Formula	Symmetry	Theory	Formation enthalpy [eV per atom]
TaMoN₂	#44	DFT-PBEsol	-0.91